DFT results

Within revPBE, PbSrZr2O6 (I-42m) (remark: doubtful: it includes the strain energy of another functional's geometry) is found to have a ΔEf of -2.84 eV/atom.
NiPdSi2 (P2_1/m, no. 11) was studied in LAK (remark: doubtful: it includes the strain energy of another functional's geometry), where its ΔEf equals -0.29 eV/atom.